crystal  symmetry  method  theoretical Eg^dir [eV]
LiScTe2  P-3m1  DFT-r2SCAN  1.54
PtTe2Cl6  P-1  DFT-HSE06  2.98